Calculated properties

the aqueous cleavage of the Ge-F bond of Ge(OH)3-F by F⁻, 3 further explicit waters, etchant at 1 mol/L, associative path by PBE0-D3(BJ)/SMD//B3LYP-D4 (remark: this method missed its lab check) => ΔG‡ at 25 °C (maximum rise in G from the reactants or any prior minimum) 30.0 kJ mol⁻¹, log10 of the Eyring rate constant per bond (s⁻¹) at 25 °C and 1 M etchant 7.5
amorphous In-Ga-Zn-O (In:Ga:Zn = 2:1:3), O atom (bonded to 2 In and 2 Zn; 3.16 Å from the defect) at interstitial H (charge -1; as H on metal; nearest metals Zn at 1.6 Å, In at 1.9 Å, In at 3.1 Å, In at 3.3 Å and Zn at 3.5 Å) by r2SCAN (remark: not checked against measurements; a learned potential made the glass; usually not the lowest form at this charge; without the cell's charged background, about 0.2 eV higher per unit of positive charge; with the core hole its sign may differ) => initial-state chemical shift of the O 1s binding energy from its mean in the defect-free film 0.05 eV, initial-state contribution to the O 1s binding energy shift, referenced to the same atom with no defect present 0.05 eV
free-standing (001) slab of polar orthorhombic (Pca21) Hf₀.₅Zr₀.₅O₂ with 6 cation layers, polar axis: c, cation order: alternating Hf/Zr planes, H₂O uptake per face: 3 per 26 Å² cell, face labels: by as-cut polarization by r2SCAN+rVV10 (remark: not checked against measurements; the film left that phase as it relaxed, and what it became depends on the search; some molecules are loosely bound and turn easily; sensitive to the arrangement of H; the k-mesh can miss a band edge) => VBM depth below the vacuum level of the negative polar face 5.07 eV, electron affinity (EA) on the face with positive polarisation charge 1.58 eV, P− surface electron affinity 0.72 eV, computed energy band gap (counting any surface states) 4.36 eV
a shorted capacitor of polar (Pca21) HfO2 (001) between Pt(110) electrodes, 8 cation planes thick, fcc Pt strained to fit the film, abrupt single-domain model, polarization counted from cubic fluorite, polarized from bottom to top, with one O moved from the film's outermost layer into the electrode at the bottom interface, one per 79 Å², neutral cell by r2SCAN+rVV10 (remark: this method missed its lab check; the electrode is strained by up to 6.2%; an electrode reconstructed; the defect may be spread over several sites; includes a change in the film far from the defect) => total-energy change for uptake of that oxygen atom by the electrode 2.70 eV
InP (F-43m), cleavage through a sheet of interstitial H in the (110) plane, 2.03 H per nm² or 1 per 2 primitive cells of the plane, neutral cell, cut between atomic planes 2.09 Å apart, with In and P outermost on both sides by r2SCAN => largest magnetic moment on any atom after rigid separation by 0.25 Å 0.22 μ_B, largest magnetic moment on any atom after rigid separation by 0.45 Å 0.22 μ_B, largest magnetic moment on any atom after rigid separation by 0.61 Å 0.22 μ_B, largest magnetic moment on any atom after rigid separation by 0.65 Å 0.22 μ_B, largest magnetic moment on any atom after rigid separation by 0.9 Å 0.21 μ_B, largest magnetic moment on any atom after rigid separation by 1.4 Å 0.19 μ_B
the reaction CH3CH* → CH2CH* + H* on Al-terminated D023-ZrAl3(110) by harmonic transition-state theory on r2SCAN+rVV10//rev-vdW-DF2 (remark: the same calculation in rev-vdW-DF2 missed its lab check on barriers) => log10 k_fwd (s⁻¹) at 200 °C 0.8, log10 k_fwd (s⁻¹) at 300 °C 2.9, log10 k_fwd (s⁻¹) at 400 °C 4.3, log10 of the reverse reaction rate per site in s⁻¹ at unit coverages and 300 °C 5.9
periodic bulk crystal of NiF₂ (P42/mnm), etch reaction NiF2(s) + 2 HBr(g) → NiBr2(g) + 2 HF(g) by RPBE//r2SCAN+rVV10 (remark: only r2SCAN+rVV10 has a lab check's verdict) => total reaction energy per atom removed 0.10 eV
H-terminated Si(100)-(2×1) with one H per dimer atom, reaction Si-H* + InCp → Si-In* + CpH (ligand exchange on a hydrogen-ended surface), in-plane supercell area of 1.18 nm² by HSE06-D3(BJ)//r2SCAN+rVV10 with a ωB97M-V cluster correction (remark: not checked against measurements) => initial-state adsorption energy ΔE_ads (negative if energetically favourable) -0.39 eV, E_rxn (non-interacting reactants to non-interacting products) 0.71 eV, ΔE (separated reactants → adsorbed products, before desorption) 0.19 eV, energy required to desorb the gaseous product 0.52 eV
defect complex of C_O and H near the interface of amorphous Al₂O₃ on amorphous In₃GaZn₂O₈, in the amorphous In₃GaZn₂O₈, 2.3 Å away from interface 1 by TASK (remark: one site in one model; one charge is only metastable; the passivant doesn't stay bonded at the defect; includes a wider rearrangement of the stack; an unsure charge correction; its depth differs with its charge; the same calculation in HSE06 missed its lab check) => ε(+5/+4) − E_VBM, a-In₃GaZn₂O₈ 3.31 eV
Si nitride Si-N bond cleavage by HF₂⁻ (Si(NH₂)₃-NH₂ cluster, aqueous phase), no further explicit waters, etchant at 1 mol/L, associative path by PBE0-D3(BJ)/SMD//B3LYP-D4 (remark: this method missed its lab check; the change with temperature is unreliable; with so few waters the barrier may be far off; ωB97M-V's Si-N barriers are far below those from measured etch rates) => log10 of the Eyring rate constant per bond (s⁻¹) at 80 °C and 1 M etchant 1.1
cubic diamond (C), defect pair of substitutional oxygen and substitutional aluminum, charge 0, spin 1/2, about Cs symmetry, nucleus: C with 4 C at 1.48 to 1.55 Å, 1.48 Å from the atom with the most spin, mean of 2 alike by r2SCAN on HSE06 geometries (remark: in a test radical the isotropic part was over 25% off the all-electron value) => A_iso(¹³C) -27.3 MHz, ¹³C anisotropic hyperfine parameter b (A∥ = a + 2b) 1.37 MHz
β-Si3N4(0001) with 6.0 NH2 and 6.0 NH per nm², band of the antisymmetric Si-N stretch of NH bonded to two Si (one mode per cell) at the reacting site before the step Mo(CO)6 → Mo(CO)5* + CO, 1.5 nm² cell by PBEsol => average bond length for the stretching mode 1.718 Å
hexagonal BN, aluminum incorporated on the boron sublattice, spin magnetic moments of 1 and 0 μB in charge states -1 and -2, respectively by HISS (remark: one charge is never the lowest (negative U)) => ΔQ (-1/-2) 2.01 amu^½ Å, max. atomic displacement, -1/-2 0.20 Å
the aqueous cleavage of the Ti-O bond of Ti(OH)3-OTi(OH)3 (a cluster model of TiO2) by F⁻, 4 further explicit waters, etchant at 1 mol/L, a path on which the metal first binds the new group by ωB97M-V/SMD//B3LYP-D4 (remark: this method missed its lab check; the change with temperature is unreliable; the metal has fewer neighbors than in many solids, so may react far more easily than its film; the metal may hold too few waters; ωB97M-V's barriers on metals are below measured ones; forms with a further bridge, which can be much lower, were left out) => ΔG‡ at 80 °C (maximum rise in G from the reactants or any prior minimum) 37.5 kJ mol⁻¹, log10 of the Eyring rate constant per bond (s⁻¹) at 80 °C and 1 M etchant 7.3
SiHCl₃ on pristine rutile-type TiO₂(110), undissociated, 0.87 molecules/nm² by r2SCAN+rVV10 (remark: at best metastable, as a reacted form is lower in r2SCAN+rVV10) => surface deformation energy 0.06 eV, deformation energy of the adsorbate 0.03 eV, interaction energy of the deformed adsorbate and surface -0.91 eV, nonlocal dispersion contribution to the adsorption energy -0.40 eV, ZPE change on adsorption 0.02 eV, highest harmonic ν̃ of the adsorbate 2358 cm⁻¹
α-cristobalite SiO₂(101) with 4.9 Q³ silanols/nm², C atom (in a molecule with no bond to the surface; bonded to 2 H, C and P; one of 3 alike) of intact adsorbed PEt3, surface concentration Γ = 0.61 nm⁻² by r2SCAN ΔSCF on r2SCAN+rVV10 geometries (remark: its lab check passed, but had no case like this) => C 1s BE (vs. E_vac of the adsorbate-free surface, one-point calibration to experiment) 290.32 eV
amorphous In-Ga-Zn-O (In:Ga:Zn = 4:1:1), In atom (neighbours O at 2.09, 2.11, 2.16 and 2.25 Å; H at 1.77 Å; nearest metal In at 3.21 Å; 1.77 Å from the defect) at interstitial H (charge -1; as H on metal; nearest metals In at 1.8 Å, Zn at 2.0 Å, In at 2.6 Å, Ga at 3.0 Å and Ga at 3.2 Å) by LAK ΔSCF on r2SCAN geometries (remark: not checked against measurements; a learned potential made the glass; usually not the lowest form at this charge; without the cell's charged background, about 0.2 eV higher per unit of positive charge) => In 3d XPS binding energy shift vs. the mean over In atoms in the defect-free film 0.18 eV
defect complex of N_O and H near the interface of amorphous HfO₂ on amorphous In₂O₃, in the amorphous In₂O₃, 0.6 Å away from interface 1 by r2SCAN (remark: one site in one model; includes a wider rearrangement of the stack; a lower state of another sort isn't counted; the passivant doesn't stay bonded at the defect; an unsure charge correction; its depth differs with its charge; not checked against measurements) => E_bind (> 0 if bound) relative to interstitial H 4.9 Å into amorphous In₂O₃, E_F at VBM (a-In₂O₃) -0.39 eV, H dissociation energy to interstitial H 4.9 Å into a-In₂O₃, E_F at mid-gap of a-In₂O₃ -0.39 eV, H binding energy relative to interstitial H 4.9 Å into a-In₂O₃, positive if bound, E_F at the CBM of a-In₂O₃ -0.39 eV
ZrSe₂-supported ZrSSe layer (Se-Zr-S bottom to top) in AbC BcA registry, sites labeled bottom to top, uppercase for anions and lowercase for cations, strained to the same lattice parameter by HSE06-D3(BJ) on r2SCAN+rVV10 geometries (remark: not checked against measurements) => change in electrostatic potential from the bottom vacuum to the top vacuum 77.0 mV
Ni₃Si (Pm-3m, cubic), rhodium at an interstitial site by RPBE on r2SCAN geometries (remark: not checked against measurements; it pushes an atom of Ni off its site) => solution energy of Rh relative to bulk Rh 3.19 eV
cyclo[CCHCHCHCHCH]* → CHCHCHCHCCH* on W(110) by r2SCAN+rVV10//rev-vdW-DF2 (remark: the same calculation in rev-vdW-DF2 missed its lab check) => intrinsic activation energy of the surface step, from the adsorbed reactant 0.62 eV
acetic acid adsorbed on hydroxylated α-Al2O3(1-102), with 4.1 terminal OH and 4.1 bridging OH per nm², coverage 0.82 per nm², intact by r2SCAN+rVV10 (remark: a bond of the surface opens) => shortest bond from adsorbate O to surface Al 1.78 Å, shortest bond from adsorbate C to surface O 1.43 Å, closest H···O hydrogen-bonding contact from adsorbate O-H to the acceptor O 1.65 Å, largest-magnitude change in C-O bond length on adsorption (signed) 0.155 Å, largest-magnitude change in O-H bond length on adsorption (signed) 0.036 Å, maximum change in C–C bond length upon adsorption 0.023 Å
Ge(111), with one H on each top Ge atom, etch step (*Ge)2Ge(OH)2 + H2O(g) + H2O(g) → (*Ge)Ge(OH)3 + *GeH + H2O(g) (H2O breaking the Ge-Ge back bond, with a second H2O as the proton's relay; once the site has reacted with 1 H2O), 1.25 nm² cell by r2SCAN+rVV10 (remark: its k-points omit Γ, so the gap may be too wide) => E_LUMO − E_vac of the slab (after the step, any gaseous product desorbed) -3.30 eV
wurtzite ZnO (P6₃mc, hexagonal), bromine incorporated on the oxygen sublattice, defects of charge +1 at 1×10²⁰ cm⁻³, no scattering by free electrons or holes, mean over crystal directions by r2SCAN + T-matrix and Boltzmann transport (remark: this method missed its lab check on dopants that give free carriers; the defect's scattering is probably a little low) => lattice thermal conductivity κ_L at 300 K for a boundary mean free path of 20 nm 8.83 W m⁻¹ K⁻¹, lattice thermal conductivity κ_L at 300 K for a boundary mean free path of 100 nm 15.1 W m⁻¹ K⁻¹, lattice thermal conductivity κ_L at 300 K for a boundary mean free path of 1000 nm 22.3 W m⁻¹ K⁻¹
ScAl₃ (Pm-3m, cubic), L1_2 structure, uniaxial compression along [111], all other stress components relaxed by r2SCAN => transverse strain ε_[1-10] under an applied compressive strain of 12% 3.2 %
amorphous In-Ga-Zn-O (In:Ga:Zn = 3:2:1), O atom (bonded to 1 In and 2 Ga at 1.84 to 2.24 Å), pristine, quenched model 6 by HSE06 on r2SCAN geometries (remark: such values missed their lab check; a learned potential made the glass) => C_Q(¹⁷O) 5.28 MHz
clean GaN(10-10), band of the umbrella of CH3 bonded to N (the lower in wavenumber of 2 such; one mode per cell) at the reacting site after the step SiMe3(NMe2) → SiMe3* + NMe2*, in-plane cell area of 1.0 nm² by PBEsol (remark: not checked against measurements; the product may have lower forms) => IR intensity per cell with the field normal to the surface 0.0 km/mol
the aqueous conversion of [Fe(C9H6NO)(H2O)4]²⁺ (octahedral, sextet, ligand bound by 1 phenolic O and 1 ring N) to [Fe(C9H7NO)(OH)(H2O)4]²⁺ (octahedral, sextet, ligand bound by 1 phenolic O, protonated at ring N), balanced by liquid water; ligand, in any protonation state: 8-hydroxyquinolinate by PBE0-D3(BJ)/SMD//B3LYP-D4 with no outer waters (remark: not checked against measurements; a ligand is largely a radical, so the oxidation state is only formal) => standard-state Gibbs free energy change (25 °C) 15.9 kJ mol⁻¹
gaseous Ta(NtBu)(NMe2)3, name: (tert-butylimido)tris(dimethylamido)tantalum by binary-encounter-Bethe (BEB) theory on G0W0 levels//ωB97X-D3(BJ) (remark: not checked against measurements) => Maxwellian electron-impact ionization rate coefficient at T_e = 2 eV 1.9e-15 m³/s, Maxwellian electron-impact ionization rate coefficient at T_e = 3 eV 1.3e-14 m³/s, Maxwellian electron-impact ionization rate coefficient at T_e = 5 eV 7.1e-14 m³/s, Maxwellian electron-impact ionization rate coefficient at T_e = 10 eV 3.4e-13 m³/s
H interstitial in amorphous In-Mg-Zn-O (In:Mg:Zn = 3:1:2), mean value over the sites by HSE06 (relaxed in HSE06) (remark: a learned potential made the glass; not checked against measurements) => smallest single-jump barrier for the proton to move to another O, charge +1 0.53 eV
Ti(N(CH3)2)2Cl2 adsorbed on Si-terminated C54-TiSi2(111) precovered with 8.8 Si per nm², 1.36 nm² cell by r2SCAN+rVV10//rev-vdW-DF2 (remark: the same calculation in rev-vdW-DF2 missed its lab check on clean surfaces; it binds differently on the clean surface) => adsorption energy penalty vs. the clean surface (positive = weaker binding) 0.84 eV
the aqueous cleavage of the Si-N bond of SiF2-NH in the ring SiF2NH(SiH2NH)3 (a cluster model of silicon nitride) by acid hydrolysis with H3O⁺, 3 further explicit waters, etchant at 1 mol/L, associative path by r2SCAN-D4/SMD//B3LYP-D4 (remark: this method missed its lab check; ωB97M-V's Si-N barriers are far below those from measured etch rates) => ΔG‡ at 25 °C (maximum rise in G from the reactants or any prior minimum) 53.2 kJ mol⁻¹, log10 of the Eyring rate constant per bond (s⁻¹) at 25 °C and 1 M etchant 3.5